Calculations on lanthanum indium mercury sulfide (LaInHgS3) (Cmcm, No. 63) (uniaxial strain ε = +0.5% along [100]) with DFT-r2SCAN yield a cell volume per atom of 28.4 Å³/atom.
With rSCAN, we obtain for sodium barium vanadium fluoride (NaBaVF6) (P312, No. 149) (-0.5% isotropic strain within the (0001) plane) a maximum spin magnetic moment on a single atom of 1.821 μ_B.
Calculations on nickel palladium tin sulfide (NiPdSn2S6) (Cm, No. 8) with rev-vdW-DF2 yield an E_form of -0.40 eV atom⁻¹.
Calculations on mercury lead selenide (HgPbSe) (P4/nmm, No. 129) with MGGAC (remark: doubtful) yield an optical reflectivity at a wavelength of 589 nm of 43.97 %, an index of refraction at 589 nm of 3.925 and an optical constant k at λ = 589 nm of 1.941.